formula & system & theory & remark & E_ads of the molecule (negative = bound) [eV] \\
\hline
a-SiO₂ (4.1 OH/nm²) & tricarbonyl(trimethylenemethane)ruthenium adsorbed on a full inhibitor layer of acetic acid (bound by AcOH + OH* → C2H3O2* + H2O; 3.4 per nm²), less one molecule per cell,, supercell area of 1.45 nm² & HSE06-D3(BJ)//r2SCAN+rVV10 & not checked against measurements; one patch of a glass that a learned potential made; the slab has a lower form & -0.65 \\